Simulation summary

compound; symmetry; system; functional; remark; calculated largest energy gap near the Fermi level [eV]; calculated gap between the highest occupied and lowest unoccupied levels [eV]
Sn4Pb2Se5Te; P3m1, no. 156; neutral Se vacancy (site 4 of 5), 36-site supercell; DFT-HSE06; doubtful: the cells may differ in a second way, such as a distortion that only some of them made, so their differences needn't come from the stated change; 0.422; 0.422
Mg2C3; Pnnm; -; DD-r²SCANH; -; 3.054; 3.054
HPbOI; C2/m, no. 12; -; optB88-vdW; -; 2.119; 2.119
GaSc3N4; C2/m, no. 12; Ga-site Si, 1/4 substitution; DFT-HSE06; -; 1.533; 0.000